H2 adsorbed on a full inhibitor layer of (dimethylamino)trimethylsilane (bound by SiMe3(NMe2) + H* → SiC3H9* + C2H7N; 2.8 per nm²) on amorphous SiO2 with 4.1 OH/nm² (surface cell area 1.45 nm², p = 10 Pa) was studied in transition-state theory on HSE06-D3(BJ)//r2SCAN+rVV10 (remark: r2SCAN+rVV10 missed its lab check on layers' densities and losses; one patch of a glass that a learned potential made; the slab has a lower form), where its log10 of the equilibrium site occupancy (fraction of sites) by the intact molecule at 250 °C, neglecting reactions equals -6.4.

HfCl4 adsorbed on a full inhibitor layer of 1,2,4-triazole (bound by triazole → C2H3N3*; 2.7 per nm²), less one molecule per cell, on bare W(110) (1.48 nm² cell, gas at 10 Pa) was studied in transition-state theory on r2SCAN+rVV10 (remark: not checked against measurements; with estimated vibrations), where its log10 of the equilibrium site occupancy (fraction of sites) by the intact molecule at 250 °C, neglecting reactions equals 0.0.

MoOCl4 adsorbed on clean, unfunctionalized surface of amorphous Al2O3 (surface cell area 1.11 nm², p = 10 Pa) was studied in transition-state theory on rev-vdW-DF2//r2SCAN+rVV10 (remark: this method missed its lab check on desorption; one patch of a glass that a learned potential made; the adsorbed molecule has a nearly broken bond), where its log10 of the equilibrium site occupancy (fraction of sites) by the intact molecule at 250 °C, neglecting reactions equals 0.0.

Within transition-state theory on r2SCAN+rVV10, (dimethylamino)trimethylsilane adsorbed on β-Si3N4(0001) slab carrying 6.0 OH and 6.0 NH surface groups per nm² (surface cell area 1.50 nm², p = 10 Pa) (remark: not checked against measurements; the slab has a lower form) is found to have a log10 of the equilibrium site occupancy (fraction of sites) by the intact molecule at 250 °C, neglecting reactions of -5.0.

Within transition-state theory on r2SCAN+rVV10, H2O adsorbed on a full inhibitor layer of (dimethylamino)trimethylsilane (bound by SiMe3(NMe2) → SiC5H14N* + ½ H2; 1.9 per nm²) on bare Ru(0001) surface (surface cell area 1.57 nm², p = 10 Pa) (remark: this method missed its lab check on layers' densities and losses) is found to have a log10 of the equilibrium site occupancy (fraction of sites) by the intact molecule at 250 °C, neglecting reactions of -6.6.

Within transition-state theory on r2SCAN+rVV10, tricarbonyl(trimethylenemethane)ruthenium adsorbed on a full inhibitor layer of ethanol (bound by EtOH → C2H5O* + ½ H2; 4.7 per nm²), less one molecule per cell, on bare Cu(111) surface (surface cell area 1.48 nm², p = 10 Pa) (remark: not checked against measurements; the inhibitors move aside, over an unknown barrier; with estimated vibrations) is found to have a log10 of the equilibrium site occupancy (fraction of sites) by the intact molecule at 250 °C, neglecting reactions of -8.6.

Tricarbonyl(trimethylenemethane)ruthenium adsorbed on a full inhibitor layer of pivalic acid (bound by tBuCOOH → C5H9O2* + ½ H2; 3.9 per nm²), less one molecule per cell, on clean (100)-oriented TiN surface (surface cell area 1.78 nm², p = 10 Pa) was studied in transition-state theory on r2SCAN+rVV10 (remark: not checked against measurements; with estimated vibrations), where its log10 of the equilibrium site occupancy (fraction of sites) by the intact molecule at 250 °C, neglecting reactions equals -10.1.

Within transition-state theory on r2SCAN+rVV10, RuO4 adsorbed on amorphous HfO2 with 6.7 F per nm² (1.19 nm² cell, gas at 10 Pa) (remark: not checked against measurements; one patch of a glass that a learned potential made; the slab has a lower form) is found to have a log10 of the equilibrium site occupancy (fraction of sites) by the intact molecule at 250 °C, neglecting reactions of -2.5.